Simulation summary

| formula | case | theory | remark | Ga 1s binding energy shift in the initial-state approximation, relative to the Ga mean in the pristine film [eV] | initial-state Ga 1s core-level shift (CLS) from the same atom's binding energy in the pristine structure [eV] |
|---|---|---|---|---|---|
| a-InGaZnO4 (cooling rate 3 K/ps) | Ga atom (bonded to 4 O; 3.95 Å from the defect) at an O vacancy holding two H (charge +2; as one H on metal and a hydroxyl; the missing O was bonded to 2 In and 1 Ga; nearest metals Ga at 1.9 Å, In at 2.0 Å, In at 2.3 Å, Ga at 3.3 Å and Zn at 3.6 Å) | r²SCAN | not checked against measurements; a learned potential made the glass; without the cell's charged background, about 0.2 eV higher per unit of positive charge; with the core hole its sign may differ | -0.71 | -0.05 |